Computed values

Crystal & Space group & expt. & Functional & Remark & ΔH$_{f}$ [eV per atom] \\
\hline
low-temperature orthorhombic NaCN & Pmmn & NaCN (Fm-3m): formation enthalpy = -87.5 kJ/mol (298 K) & PBEsol & - & -0.13 \\
NbSn2 & I4/mcm & - & LDA & doubtful: it includes the strain energy of another functional's geometry & -0.12 \\
MgFe$_{4}$Sn$_{6}$ & I$\bar{4}$2m & - & HSE06 & doubtful: it includes the strain energy of another functional's geometry & 0.12 \\
ordered HgSe$_{0.4}$Te$_{0.6}$ & Imm2 & - & PBEsol & - & -0.19 \\
ordered Cd$_{0.5}$Hg$_{0.5}$Se$_{0.5}$Te$_{0.5}$ & Pmc2$_{1}$ & - & PET-OMat-S (machine-learned potential) & - & -0.35 \\
Nb2RhAl3 & P63/mmc & - & LDA & - & -0.61 \\
MoCr8 & I4/mmm & - & HSE06 & doubtful: it includes the strain energy of another functional's geometry & 0.96 \\
Hf$_{3}$WPd$_{4}$Si$_{4}$ & Pm & - & HSE06 & - & -0.87 \\
BaN$_{3}$Br & P2$_{1}$/m & - & PBEsol & - & -0.96 \\
full-Heusler HfNi2Sn & Fm-3m & - & PBEsol & - & -0.53 \\
Be$_{3}$ZnTeS$_{3}$ & R3m & - & r2SCAN & - & -0.91 \\
IrAsTe & P2$_{1}$/c & - & LDA & doubtful: it includes the strain energy of another functional's geometry & -0.44 \\